DFT results

Ti$_2$N [P4$_2$/mnm, #136], diffusion of interstitial Re by r2SCAN meta-GGA → Re magnetic moment in the lowest-energy configuration 0 μ_B, relaxation volume in the lowest-energy state 21.2 Å^3, shortest Re–Ti interatomic distance in the most stable configuration 2.19 Å